trimolybdenum silicide (Pm-3n, No. 223), molybdenum-on-silicon-site plus silicon monovacancy pair | PBEsol + transition-state theory with r²SCAN vibrations (remark: the same calculation in r2SCAN missed its lab check on diffusion in compounds) | base-10 logarithm of the defect diffusivity in cm²/s at 300 °C: -34.6
the Cu vacancy on fcc Cu(311), ideal cut | r²SCAN + transition-state theory with r²SCAN vibrations (remark: this method missed its lab check on pure metals' adatoms) | log10 of the surface-defect hopping diffusivity in cm²/s at 300 °C, transverse to [0-11]: -8.5 | base-10 logarithm of the surface mass-transport diffusivity δD (cm³/s) perpendicular to [0-11] at 100 °C: -24.7 | base-10 logarithm of the surface mass-transport diffusivity δD (cm³/s) perpendicular to [0-11] at 300 °C: -19.0 | base-10 logarithm of the surface mass-transport diffusivity δD (cm³/s) perpendicular to [0-11] at 400 °C: -17.4
Al adatom on Al₃Zr(111) (L12 structure, Al/Zr-terminated), unreconstructed surface | r²SCAN + transition-state theory with r²SCAN vibrations (remark: this method missed its lab check on pure metals' adatoms; uses lower magnetic states in which it wasn't relaxed) | lg D_defect (D in cm²/s, 300 °C): -6.0 | log10 of the surface-layer thickness–diffusivity product for mass transport (δD, cm^3 s^-1), 100 °C, at exact stoichiometry: -27.9 | log10 of the surface-layer thickness–diffusivity product for mass transport (δD, cm^3 s^-1), 300 °C, at exact stoichiometry: -21.5 | log10 of the surface-layer thickness–diffusivity product for mass transport (δD, cm^3 s^-1), 400 °C, at exact stoichiometry: -19.8
homoepitaxial Al adatom on fcc Al(311), unreconstructed surface | r²SCAN + transition-state theory with r²SCAN vibrations (remark: this method missed its lab check; a lower path may exist; no saddle was resolved above the path's highest minimum; the saddle point is unconfirmed) | log10 of the surface-defect hopping diffusivity in cm²/s at 300 °C, transverse to [0-11]: -8.6 | base-10 logarithm of the surface mass-transport diffusivity δD (cm³/s) perpendicular to [0-11] at 100 °C: -23.4 | base-10 logarithm of the surface mass-transport diffusivity δD (cm³/s) perpendicular to [0-11] at 300 °C: -18.5 | base-10 logarithm of the surface mass-transport diffusivity δD (cm³/s) perpendicular to [0-11] at 400 °C: -17.2
adsorbed tungsten atom on the (310) facet of bcc tungsten, unreconstructed surface | RPBE + transition-state theory with r²SCAN vibrations (remark: the same calculation in r2SCAN missed its lab check) | log10 of the defect diffusion coefficient along [001] in cm²/s at 300 °C: -19.5 | log10 of the surface-layer thickness–diffusivity product for mass transport (δD, cm^3 s^-1), 100 °C, along [001]: -39.3 | log10 of the surface-layer thickness–diffusivity product for mass transport (δD, cm^3 s^-1), 300 °C, along [001]: -29.1 | log10 of the surface-layer thickness–diffusivity product for mass transport (δD, cm^3 s^-1), 400 °C, along [001]: -26.3
vacancy left by removing one Si atom from the Si/Zr-terminated (001) surface of CrB-type ZrSi, unreconstructed surface | r²SCAN + transition-state theory with r²SCAN vibrations (remark: this method missed its lab check on pure metals' adatoms; may depend on the cell's size; uses lower magnetic states in which it wasn't relaxed; this ideal face wouldn't be stable in equilibrium) | log10 of the surface-defect hopping diffusivity in cm²/s at 300 °C, transverse to [100]: -25.8 | log10(δD_s / cm³ s⁻¹) at 100 °C across [100], stoichiometric crystal: -70.1 | log10(δD_s / cm³ s⁻¹) at 300 °C across [100], stoichiometric crystal: -48.3 | log10(δD_s / cm³ s⁻¹) at 400 °C across [100], stoichiometric crystal: -42.3
Nb adatom on the Si-terminated C40 NbSi₂(10-10) surface, terminating atoms displaced, lowest energy found at the periodicity of the truncated bulk | PBEsol + transition-state theory with r²SCAN vibrations (remark: the same calculation in r2SCAN missed its lab check on pure metals' adatoms; its lowest form is Nb on Si's site plus Si adatom; a lower path may exist) | log10 of the surface-defect hopping diffusivity in cm²/s at 300 °C, transverse to [010]: -18.5 | log10(δD_s / cm³ s⁻¹) at 100 °C across [010], stoichiometric crystal: -53.8 | log10(δD_s / cm³ s⁻¹) at 300 °C across [010], stoichiometric crystal: -38.1 | log10(δD_s / cm³ s⁻¹) at 400 °C across [010], stoichiometric crystal: -33.7
Al₆Re (Cmcm, No. 63), Re vacancy | RPBE + transition-state theory with r²SCAN vibrations (remark: the same calculation in r2SCAN missed its lab check on diffusion in compounds; a lower path may exist; may not be converged with the cell's size) | log10 Dd ∥ c (defect diffusivity in cm²/s, T = 300 °C): -35.8